DFT results

When ZrO2 with the monoclinic P21/c structure, Ca acceptors on 9.38% of the cation sublattice, O-site vacancies (4.69%) providing charge compensation (zero pressure, one Zr29Ca3O61 SQS) is calculated with DFT-PBEsol, the average clamped static dielectric constant is 19.9, the smallest principal component of the clamped static dielectric tensor is 17.4, the intermediate principal component of the static permittivity tensor (clamped) is 20.4 and the largest principal static εr at constant strain is 21.8. When t-phase ZrO2 (P42/nmc) with 6.25% Lu (cation-site basis) and 1.56% compensating O vacancies (O-site basis) (epitaxially strained to the (001) plane of the polar phase at -2% biaxial strain, in its own lowest-energy orientation, single Zr30Lu2O63 SQS) is calculated with r²SCAN+rVV10, the ρ is 6.449 g/cm3 and the effective polar optical phonon frequency is 252 cm⁻¹. When the reaction [C4H10O3Si]H* + Ru(EtCp)2 → [C4H10O3Si]Ru(EtCp)* + EtCpH (Ru(EtCp)2 = bis(ethylcyclopentadienyl)ruthenium) at a full inhibitor layer of butyltrihydroxysilane (bound by Si(nBu)(OH)3 → SiC4H11O3* + H*; 2.8 per nm²), less one molecule per cell, on methylated amorphous SiO2 (a model of SiOCH), with 2.8 Si-CH3 and 1.4 OH per nm² (1.45 nm² cell, gas at 10 Pa) is calculated with transition-state theory on r²SCAN+rVV10 (remark: not checked against measurements; an unconfirmed saddle; one patch of a glass that a learned potential made; the slab may have a lower form; with estimated vibrations), the Arrhenius activation energy of the surface reaction starting from the adsorbed state at 250 °C is 1.66 eV, the log10 of the attempt frequency for reaction from the adsorbed state in s⁻¹ at 250 °C is 12.9, the decadic logarithm of the rate coefficient in s⁻¹ for reaction out of the adsorbed state at 250 °C is -3.1, the log10 of the reverse rate constant in s⁻¹ at 250 °C is 9.2 and the log10 of the reactive sticking probability at 250 °C is -15.7. We ran r²SCAN+rVV10 with PBEsol's Born charges and ε∞ on scandium- and tantalum-doped TiO2 anatase (1 Sc and 1 Ta in place of titanium in 16 formula units) (lowest arrangement found, stress-free, space group Pmm2, the ideal anatase cell's axes a ≤ b, single domain at 0 K and fixed strain) (remark: this method missed its lab check) and found that its isotropic average of the static dielectric tensor is 52.3, its static dielectric tensor component εaa is 71.4, its b-axis static k value is 60.7 and its c-axis static dielectric constant is 24.8. When the reaction Ru(Me-amd)2* + H* → Ru(Me-amd)* + HMe-amd* on Ru(10-15) (HMe-amd: N,N'-dimethylacetamidine, Me-amd: N,N'-dimethylacetamidinate) is calculated with optB88-vdW//rev-vdW-DF2 (remark: the same calculation in rev-vdW-DF2 missed its lab check; the barrier may be far too high, as the path may not begin at the reactant's lowest pose), the energy barrier measured from the isolated adsorbed reactants is 1.43 eV. When F on O's site in amorphous InGaZnO4 of low density (5.24 g/cm³) (at an O site originally bonded to Ga at 1.80 Å, Ga at 1.87 Å, Zn at 1.95 Å) is calculated with DD-PBE0 (remark: a learned potential made the glass; not checked against measurements; one site in one model; the ion has left its site, so it's more like an interstitial near a neutral vacancy), the (1+/1−) transition level below the conduction band is 0.01 eV. We ran transition-state theory on optB88-vdW//r²SCAN+rVV10 on the reaction MoOCl4 → MoOCl3* + Cl* at a full inhibitor layer of butylphosphonic acid (bound by BuPO3H2 → PC4H10O3* + ½ H2; 5.4 per nm²) on bare tungsten(110) (10 Pa gas pressure, 1.48 nm² cell) (remark: not checked against measurements; each molecule is taken to wait as the bound ion; from a constrained structure, not a true saddle; includes a rearrangement of the surface; the adsorbed precursor is ionized, so this holds only at about one per cell; the inhibitors move aside, over an unknown barrier; the product can fall back, so it assumes a further step that takes 1 s; the top may be a constrained point on the way into the layer; with estimated vibrations) and found that its log₁₀ of the net reaction rate per surface site (s⁻¹) at 250 °C, side reactions ignored is -11.5, its log₁₀ of the net reaction rate per surface site (s⁻¹) at 400 °C, side reactions ignored is -9.3 and its log₁₀ of the net reaction rate per surface site (s⁻¹) at 550 °C, side reactions ignored is -8.0. We ran ωB97M-V/SMD//B3LYP-D4 on aqueous-phase Si–N bond breaking by HF in silicon nitride modeled by the SiF3-N(SiH3)2 cluster (plus 3 explicit H2O, etchant conc. 1 M, proceeding associatively) (remark: this method missed its lab check) and found that its G(reactant complex) − G(separated reactants) at 25 °C is 31.2 kJ mol⁻¹, its first transition-state Gibbs energy referenced to infinitely separated reactants (silicon–fluorine bond formation and 2 hydrogen transfers, 25 °C) is 34.0 kJ mol⁻¹, its Gibbs energy change from the separated reactants to the first intermediate (adduct) at 25 °C is -0.1 kJ mol⁻¹, its Gibbs energy ΔG of transition state 2 (transfer of hydrogen) relative to the infinitely separated reactants at 25 °C is 22.7 kJ mol⁻¹, its ΔG(separated reactants → adduct Int2) at 25 °C is 0.1 kJ mol⁻¹ and its Gibbs energy of the third activated complex (Si-O bond forming) minus the summed Gibbs energies of the individual reactants at 25 °C is 14.1 kJ mol⁻¹. When an isolated slab with 8 metal-atom layers built from bulk ferroelectric Pca21 HfO2 in the (011) orientation (c-axis polarization, per 37 Å² cell: 2 extra F⁻ on the positive side, 2 F in place of O on the negative side) is calculated with r²SCAN+rVV10 (remark: not checked against measurements; it may have no barrier to the lower form; only metastable), the cation layer 1 effective coordination number (layers numbered from the +P face) is 5.6, the cation layer 2 effective coordination number (layers numbered from the +P face) is 6.7, the cation layer 3 effective coordination number (layers numbered from the +P face) is 6.6, the cation layer 4 effective coordination number (layers numbered from the +P face) is 6.9, the cation layer 5 effective coordination number (layers numbered from the +P face) is 7.0 and the cation layer 6 effective coordination number (layers numbered from the +P face) is 6.8. We ran detailed balance with unit sticking on optB88-vdW//rev-vdW-DF2 on SiBr2I2 on Si-terminated HfSi(210) (b < c < a setting) (remark: the same calculation in rev-vdW-DF2 missed its lab check on binding energies; an adsorbate has partly split; some starts fell apart, so it may be short-lived) and found that its log10 of the thermal desorption rate constant k_des in s⁻¹ at 200 °C is -18.0, its log10 of the thermal desorption rate constant k_des in s⁻¹ at 300 °C is -12.0 and its log10 of the thermal desorption rate constant k_des in s⁻¹ at 400 °C is -7.8. We ran RPBE//rev-vdW-DF2 on SiH/Ni(111) (0.85 nm² of surface per periodic cell) (remark: not checked against measurements; at best metastable in rev-vdW-DF2) and found that its average formation energy per adsorbate at a coverage of 15.3 nm⁻², relative to gas-phase SiH4 and H2 is -0.23 eV. We ran DFT-r2SCAN on the L12 Al3Sc(111) / Si-terminated fluorite NiSi2(111) junction (written bottom/top, 3:7 surface unit cells matched, mismatch strain up to 0.3%, each crystal twisted by 11° from the previous one (close-packed rows)) (remark: an idealized interface) and found that its net QTAIM charge per unit area of the lower Al3Sc is 6.1 e/nm² and its Bader-partitioned net charge per unit area of the upper NiSi2 is -6.1 e/nm². When the gas-phase dissociative ionization e⁻ + Cu(OH)(Me-amd) → Cu(OH) + Me-amd⁺ (rearranged) + 2 e⁻ (Me-amd: N,N'-dimethylacetamidinato) is calculated with B2GP-PLYP-D3(BJ)//ωB97X-D3(BJ) (remark: not checked against measurements), the thermochemical threshold at 0 K is 10.33 eV. When the second intermediate in the aqueous cleavage of the Si-O bond of SiF3-OSiH3 (a cluster model of SiO2) by H2F3⁻ (3 further explicit waters, etchant at 1 mol/L, associative path; at this point: adduct) is calculated with B3LYP-D4/C-PCM, the r(Si–O_leaving) is 1.801 Å. We ran scalar-relativistic PBE0 on a pair of neutral Zr and Ba atoms in vacuum (zero of energy at infinitely separated atoms, lowest electronic state obtained) (remark: not checked against measurements) and found that its E_int at R = 1.4 Å is 58.01 eV, its E_int at R = 1.5 Å is 38.85 eV, its E_int at R = 1.6 Å is 25.87 eV, its E_int at R = 1.8 Å is 10.93 eV, its E_int at R = 2 Å is 4.061 eV and its E_int at R = 2.2 Å is 0.846 eV. We ran rev-vdW-DF2 on an adatom of Li on free-standing monolayer 1T-SnS2 (remark: depends on the cell's size; not checked against measurements) and found that its neutral-state formation energy with body-centred cubic lithium as the reference phase is -1.41 eV. When CH3CHNCH3(ads) on NiSi(111) with Ni/Si termination is calculated with RPBE//rev-vdW-DF2 (remark: the same calculation in rev-vdW-DF2 missed its lab check on binding energies), the ΔG of adsorption at 200 °C and a pressure of 10 Pa, harmonic adsorbate model is 0.39 eV, the ΔG of adsorption at 300 °C and a pressure of 10 Pa, harmonic adsorbate model is 0.68 eV and the ΔG of adsorption at 400 °C and a pressure of 10 Pa, harmonic adsorbate model is 0.97 eV. We ran DFT-r2SCAN on the Mo(110)/HfN(001)/Mo(110) stack (bcc Mo, 4 atomic planes of rocksalt HfN) (stack listed bottom to top, 7:5:7 surface unit cells, maximum strain 1.7%, twist between close-packed rows of successive crystals 9° then 9°) (remark: an idealized interface) and found that its electrons lost per unit area by the lower Mo (Bader analysis, negative if gained) is -2.0 e/nm², its electrons lost per unit area by the HfN (Bader analysis, negative if gained) is 4.0 e/nm² and its Q_Bader/A of the upper Mo is -2.0 e/nm². We ran DFT-r2SCAN on an O atom (bonded to 3 In; 2.92 Å from the defect) at interstitial H (charge -1; as H on metal; nearest metals Ga at 1.6 Å, In at 2.5 Å, In at 2.7 Å, Ga at 3.2 Å and Ga at 3.3 Å) in amorphous 3:2:1 indium-gallium-zinc oxide (remark: such values missed their lab check; a learned potential made the glass; usually not the lowest form at this charge; includes a lasting rearrangement of the glass) and found that its electric quadrupole coupling constant C_Q of the O-17 nucleus is 6.18 MHz and its η (EFG) is 0.34. We ran detailed balance with unit sticking on rev-vdW-DF2 on Mo(CO)6 adsorbed on Mo(321) (remark: this method missed its lab check on binding energies; some starts fell apart, so it may be short-lived) and found that its log10 of the thermal desorption rate constant k_des in s⁻¹ at 200 °C is -37.9, its log10 of the thermal desorption rate constant k_des in s⁻¹ at 300 °C is -27.8 and its log10 of the thermal desorption rate constant k_des in s⁻¹ at 400 °C is -20.7. When a lone rhenium adatom on Re(0001) is calculated with r²SCAN+rVV10 (remark: this method missed its lab check on metal adatoms), the E_ads (vs. isolated atom, negative = bound) is -6.212 eV. When SnO2 (tetragonal, P42/mnm) with 3.12% F occupancy of the O site (1.7×10²¹ cm⁻³) (regularly spaced neutral dopants, constrained to the pristine r2SCAN cell, no SO coupling) is calculated with HSE06 on r²SCAN geometries (remark: not checked against measurements), the free-electron-to-donor ratio n/ND is 1 and the calculated host Eg without dopants is 2.827 eV. We ran a collision-limit estimate on ωB97M(2)//PBE0-D3(BJ) on the gas-phase reaction As(OH)3 → As(OH)2 + OH (remark: not checked against measurements) and found that its upper bound on log10(k∞/s⁻¹) at 200 °C is -24.5, its upper bound on log10(k∞/s⁻¹) at 300 °C is -17.0 and its upper bound on log10(k∞/s⁻¹) at 400 °C is -11.8. We ran r²SCAN+rVV10 on the reaction Hf(NMe2)4 → Hf(NMe2)3* + NMe2* (Hf(NMe2)4 = tetrakis(dimethylamido)hafnium) at a full inhibitor layer of methanethiol (bound by MeSH → CH3S* + ½ H2; 6.1 per nm²), less one molecule per cell, on bare copper(111) (cell footprint 1.48 nm²) (remark: the inhibitors move aside, over an unknown barrier) and found that its net Bader charge of the reacting Cu atom at the TS is 0.15 e, its net Bader charge of the reacting Hf atom at the TS is 2.38 e and its net Bader charge of the reacting N atom at the TS is -1.13 e.